DFT results

With HSE, we obtain for a (11-20)-oriented platinum monoboride surface (space group P-3m1) (7.7 Å slab) an electronic DOS in a window of about ±0.2 eV centered on the Fermi energy of 0.174 states/eV per atom.